Computed values

Ni4Cu2Be3Si3 (I4/mmm) by r2SCAN => shear modulus 71 GPa, Young's modulus 190 GPa